{"compound": "CRe2Si2Th2", "space_group": "C2/m", "method": "HSE06+SOC", "thermoelectric power of the undoped crystal along its least conducting principal axis at 300 K [uV/K]": 15, "thermoelectric power of the undoped crystal along its least conducting principal axis at 600 K [uV/K]": 35, "thermoelectric power of the undoped crystal along its least conducting principal axis at 900 K [uV/K]": 53}